DFT results

[WC] Zr2Rh2Ag(100) surface in No. 127, 3.7 Å thick film (remark: doubtful): density of states within about 0.2 eV of the Fermi energy = 0.818 states/eV per atom
[HSE] HfCuSi2, (100)-cut slab, ≈7 Å thick, Cu → Ni substitution at the outermost Cu sites: density of states within about 0.2 eV of the Fermi energy = 0.315 states/eV per atom
[r²SCAN] TaFeGe(11-20) surface in No. 186, 4.1 Å thick film: density of states within about 0.2 eV of the Fermi energy = 0.680 states/eV per atom, spin polarization ratio near the Fermi energy = -8.31 %, maximum atom-resolved spin moment = 2.930 μ_B
[HSE] IrAu8(110) surface in No. 139, 18.2 Å thick film: density of states within about 0.2 eV of the Fermi energy = 0.396 states/eV per atom